ordered MnSb0.75As0.25 (P-6m2) by r2SCAN meta-GGA => μ_0M_s 1.06 T, P(EF) 8 %